First-principles data

Calculations on the reaction NiHCl⁺(g, rearranged) → NiH(g) + Cl⁺(g) with ωB97M-V//ωB97X-D3(BJ) (remark: not checked against measurements) yield an E_diss at 0 K of 8.23 eV.
With ωB97M-V//ωB97X-D3(BJ), we obtain for the gas-phase dissociation AlH2Et⁻ → AlH2 + C2H5⁻ (remark: not checked against measurements) an E_diss at 0 K of 3.67 eV.
Calculations on the gas-phase dissociation CuF(dmap)⁻ → Cu(dmap)⁻ + F (dmap: 1-dimethylamino-2-propoxo) with ωB97M-V//ωB97X-D3(BJ) (remark: not checked against measurements) yield an E_diss at 0 K of 5.93 eV.
Calculations on SiH2FCl⁺ → SiH2F⁺ + Cl (gas phase) with ωB97M-V//ωB97X-D3(BJ) (remark: not checked against measurements) yield an E_diss at 0 K of 1.36 eV.
Calculations on the gas-phase dissociation SbEt3⁺ → SbEt2⁺ + C2H5 with ωB97M-V//ωB97X-D3(BJ) (remark: not checked against measurements) yield an E_diss at 0 K of 2.05 eV.
With ωB97M-V//ωB97X-D3(BJ), we obtain for the gas-phase dissociation ZrS⁺ → Zr + S⁺ (remark: not checked against measurements; an atom's spin-orbit lowering may be too small) an E_diss at 0 K of 9.02 eV.
With ωB97M-V//ωB97X-D3(BJ), we obtain for the gas-phase dissociation Sc(OMe)3⁺ → Sc(OMe)2⁺ + OCH3 (remark: not checked against measurements) an E_diss at 0 K of 1.61 eV.
Calculations on WOS⁻(g) → WO⁻(g) + S(g) with ωB97M-V//ωB97X-D3(BJ) (remark: not checked against measurements) yield an E_diss at 0 K of 5.99 eV.